First-principles data

| Compound | Symmetry | Method | Elastic modulus C44 [GPa] | Poisson's ratio νH in the Hill approximation | Polycrystalline longitudinal sound velocity [km/s] | vt (polycrystal) [km/s] | Elastic-constant Debye temperature TD [K] |
|---|---|---|---|---|---|---|---|
| Mo3 Nb1 Ta1 | I4mm | SevenNet-0 (machine-learned potential) | 38.31 | 0.420 | 5.040 | 1.867 | 246.3 |
| Ag1 Hf1 Zr1 | P4/nmm | MACE-MPA-0 (machine-learned potential) | 69.12 | 0.361 | 3.795 | 1.769 | 215.2 |